We ran r²SCAN on Al₄ZnIr₃La₂ in P4̄m2 and found that its lightness in the CIE L*a*b* color space is 78, its a* coordinate in CIELAB color space is 1, its b* is -3 and its C* is 3. When ZnTi₂N in R3̄m is calculated with r²SCAN, the lightness in the CIE L*a*b* color space is 78, the a* coordinate in CIELAB color space is 1, the b* is 7 and the C* is 7. We ran r²SCAN on Zn₆Au₆Sr in Immm and found that its lightness in the CIE L*a*b* color space is 88, its a* coordinate in CIELAB color space is 2, its b* is 0.00 and its C* is 2. When In₂MgBa₃ in P4/mmm is calculated with r²SCAN, the lightness in the CIE L*a*b* color space is 82, the a* coordinate in CIELAB color space is -2, the b* is 7 and the C* is 7. When Au₄Ca₃Ge₄ in Immm is calculated with r²SCAN, the lightness in the CIE L*a*b* color space is 69, the a* coordinate in CIELAB color space is 3, the b* is -2 and the C* is 4. We ran r²SCAN on BiPd₃Ca₂ in R3̄m and found that its lightness in the CIE L*a*b* color space is 82, its a* coordinate in CIELAB color space is 0.00, its b* is 7 and its C* is 7. When TiCrGaC in P-6m2 is calculated with r²SCAN, the lightness in the CIE L*a*b* color space is 77, the a* coordinate in CIELAB color space is -1, the b* is 6 and the C* is 6. When ScPt9Sb2 in P4/mmm is calculated with r²SCAN, the lightness in the CIE L*a*b* color space is 81, the a* coordinate in CIELAB color space is -3, the b* is -1 and the C* is 3. When SnPd₂Sb in P6̄m2 is calculated with r²SCAN, the lightness in the CIE L*a*b* color space is 85, the a* coordinate in CIELAB color space is -3, the b* is 9 and the C* is 10. When IrMg₄Ge in C2/c is calculated with r²SCAN, the lightness in the CIE L*a*b* color space is 79, the a* coordinate in CIELAB color space is -2, the b* is 4 and the C* is 4. We ran r²SCAN on Ca3PtGa3 in C2/m and found that its lightness in the CIE L*a*b* color space is 79, its a* coordinate in CIELAB color space is 0.00, its b* is 10 and its C* is 10. We ran r²SCAN on CrThB₄ in Pbam and found that its lightness in the CIE L*a*b* color space is 72, its a* coordinate in CIELAB color space is -1, its b* is 3 and its C* is 3. When Zn₃AgLa in P6₃/mmc is calculated with r²SCAN, the lightness in the CIE L*a*b* color space is 82, the a* coordinate in CIELAB color space is -2, the b* is 4 and the C* is 4. When MgInSn6 in P4/mmm is calculated with r²SCAN, the lightness in the CIE L*a*b* color space is 94, the a* coordinate in CIELAB color space is 0.00, the b* is 0.00 and the C* is 0.00. When BiGa₂Mg₄ in I4̄m2 is calculated with r²SCAN, the lightness in the CIE L*a*b* color space is 83, the a* coordinate in CIELAB color space is 1, the b* is -3 and the C* is 4. We ran r2SCAN+rVV10 on Bi₅Sn₂In₅ in C2/m and found that its lightness in the CIE L*a*b* color space is 91, its a* coordinate in CIELAB color space is 1, its b* is 1 and its C* is 1. When Ga₃NiY₂ in P3m1 is calculated with r²SCAN, the lightness in the CIE L*a*b* color space is 80, the a* coordinate in CIELAB color space is 0.00, the b* is 9 and the C* is 9. When Ni₃Ta₂Ge in P6₃/mmc is calculated with r²SCAN, the lightness in the CIE L*a*b* color space is 78, the a* coordinate in CIELAB color space is 2, the b* is 1 and the C* is 3. When BiGa₅Ba₅ in P6̄m2 is calculated with r²SCAN, the lightness in the CIE L*a*b* color space is 74, the a* coordinate in CIELAB color space is 3, the b* is -1 and the C* is 4. When GaMg₄Ba₂Ge₃ in P4̄m2 is calculated with r²SCAN, the lightness in the CIE L*a*b* color space is 69, the a* coordinate in CIELAB color space is -2, the b* is -9 and the C* is 9. We ran r²SCAN on ZrYB₄ in P6/mmm and found that its lightness in the CIE L*a*b* color space is 71, its a* coordinate in CIELAB color space is -4, its b* is -2 and its C* is 5. When SnNiMg₄ in Immm is calculated with r²SCAN, the lightness in the CIE L*a*b* color space is 86, the a* coordinate in CIELAB color space is 1, the b* is -1 and the C* is 2. We ran r²SCAN on AgCa₃Ge₃ in C2/m and found that its lightness in the CIE L*a*b* color space is 72, its a* coordinate in CIELAB color space is 0.00, its b* is -5 and its C* is 5. We ran r²SCAN on Ni₉SrP₅ in P6₃/mmc and found that its lightness in the CIE L*a*b* color space is 77, its a* coordinate in CIELAB color space is 0.00, its b* is 5 and its C* is 5.